Computed values

Crystal; Symmetry; Case; Theory; Remark; Result
Al3V3C4O4; Pm; neutral V vacancy (next to 2 C and 3 O), 28-atom cell; r²SCAN; -; "density of states within about 0.4 eV of the Fermi energy 0.112 states/eV per atom; spin polarisation in the vicinity of the Fermi level 46.60 %; net spin magnetization integrated over the cell 2.995 μB; highest spin moment of any atom 0.969 μB"
LaCrO3; R-3c; Ga substituting for Cr, 1 in 8; GGA-PBEsol; -; "lattice parameter a 5.485 Å; c-axis lattice parameter 13.14 Å; mean dopant–neighbour distance over the 6 closest atoms 1.966 Å; change in average atomic volume 0.454 %"
(100)-oriented orthorhombic W2FeB2 surface; Immm; 7.9 Å thick layer; GGA-PBE; -; work function φ 4.8 eV
(11-20)-oriented rhombohedral AlBAsSb surface; R3m; 3.9 Å thick layer; r²SCAN; doubtful: it includes the strain energy of another functional's geometry; surface formation energy 0.2 J/m^2
(11-20)-oriented hexagonal Ba2Li2CS surface; P-6m2; 8.3 Å thick layer; r²SCAN; -; ionization energy 2.3 eV
monoclinic MgCd2Te3; Cm; -; PBE+D3(BJ); -; harmonic mean of the directional hole effective masses 0.207 m0
rhombohedral ordered In1.5Ga0.5O3; R3; Sn atom occupying an In lattice site (Sn_In) (site 3 of 3), substitution level 1/12; revPBE; -; "calculated maximum gap around the Fermi energy 1.317 eV; calculated electronic gap between occupied and empty levels 0.000 eV"
cubic ordered PbTe0.25Se0.75; Pm-3m; neutral Te vacancy (V_Te), 32-atom cell, μi = μi(pure element); GGA-PBEsol; -; defect formation enthalpy ΔHf 1.6 eV